Simulation summary

1. ScVSi2 in Pmc21, +1.5% uniaxial strain along [001]: PBEsol DOS near EF (about ±0.2 eV) 0.373 states/eV per atom, strain-induced change in total energy 1.457 meV/atom, uniaxial tensile stress (negative in compression) 2.042 GPa